Pt7RhO15F in P3_1 by B3LYP → heat of formation -0.56 eV per atom
Ta4W18SbP in P4mm by r2SCAN → surface energy weighted by Wulff facet area fractions 0.84 J/m2, area fraction of the dominant facet family in the Wulff shape 81 %, flatness of the equilibrium crystal shape 8.22, elongation of the equilibrium crystal habit 1, sphericity of the equilibrium crystal shape 0.48
NaLiGd2Si4N8(010) surface in Pca2_1 by r2SCAN → surface formation energy 1.89 J/m2
HfMo in Pm-3m by r2SCAN → net magnetization 0.00 μ_B/atom
Bi3O2S2I in P4nc by r²SCAN+D4 → V/N 22.9 Å³ per atom
HfTiRh2 in I4/mmm by r2SCAN → calculated band gap 0.00 eV
dysprosium sesquioxide (Dy2O3) in R-3c by r2SCAN → heat of formation -3.86 eV per atom; vs measured: Dy2O3 (Ia-3): formation enthalpy = -1863.1 kJ/mol (298 K)
Ta8CuAu3 in Pmmm, compare: mixture by PBEsol → PBEsol equilibrium volume 16.85 Å³ per atom, PBEsol formation enthalpy ΔHf at 0 K -0.090 eV per atom
InTiTaO6 in P312 by r2SCAN → compression modulus 185 GPa
YNiGa2 in Cmcm by r2SCAN → net magnetization 0.00 μ_B/atom
Zr11N12 in R-3m by r2SCAN → modulus of rigidity 115 GPa, Young's modulus of elasticity 296 GPa
Ru4ZnAl2Sn in P4/mmm by r²SCAN+rVV10 → heat of formation -0.34 eV per atom
Li17Zn15N16 in Cmm2 by r2SCAN → V/N 9.5 Å³ per atom
CsC8Te in C2/m by r²SCAN+rVV10 → V/N 18.9 Å³ per atom
CeTh3Fe4Si4(001) surface in P4mm by RPBE (remark: on the Th side of (001), next to Th) → dissociative adsorption barrier of gas-phase N2 (RPBE) 0.37 eV
Al2Se3 in Cc by r²SCAN+rVV10 → net magnetization 0.00 μ_B/atom
Ba2Cd2As2S in R-3m, neutral S vacancy by r²SCAN+rVV10 → ΔM_tot per vacancy 0.85 μB
Sr2CuNi2GaTe2O12 in P-1 by r²SCAN+U → heat of formation -1.77 eV per atom
CaMgSi2N4 in Pc by HSE06 → calculated band gap 4.77 eV
CeTi7O16 in Cm by r2SCAN (remark: without LO-TO splitting) → highest phonon wavenumber at q = 0 (without LO–TO splitting) 969 cm-1
wurtzite-derived beta-copper(I) gallium oxide(012) surface by r²SCAN+rVV10 (remark: may be polar) → surface formation energy 1.23 J/m2
Zr5TaC6 in P-3m1 by r2SCAN → heat of formation -0.96 eV per atom
Li2PbCd21Se24 in R3 by r²SCAN+rVV10 → V/N 28.2 Å³ per atom
KMoS2 in P2/m by r2SCAN → V/N 31.6 Å³ per atom